When Mo<sub>2</sub>WPt<sub>12</sub> [I4/m, No. 87] is calculated with EAM (force field), the Debye temperature (elastic) is 205.8 K.
When the K<sub>3</sub>BP<sub>2</sub>(1 1 0) surface [C2/c, No. 15] (18.5 Å film) is calculated with HISS, the calculated E<sub>g</sub> (direct) is 2.325 eV.
We ran HSEsol on Au<sub>4</sub>ZnGe [Fddd, No. 70] and found that its D(E) averaged from about 0.4 eV below to about 0.4 eV above E<sub>F</sub> is 0.307 states/eV per atom.
We ran HISS on a (001) film of PbF3 (about 9 Å thick, with Cl for the outermost F) and found that its calculated bandgap energy is 3.82 eV.